DFT results

low-density non-crystalline InGaZnO4 (mass density 5.53 g/cm³), O atom (bonded to 3 In and 1 Ga; 2.75 Å from the defect) at an O vacancy holding one H (charge +1; as H on metal; the missing O was bonded to 2 In, 1 Ga and 1 Zn; nearest metals Ga at 1.8 Å, In at 2.2 Å, In at 2.6 Å, Zn at 3.6 Å and Zn at 3.7 Å) by LAK on r²SCAN geometries (remark: such values missed their lab check; a learned potential made the glass; includes a lasting rearrangement of the glass) → oxygen-17 quadrupolar coupling C_Q -2.43 MHz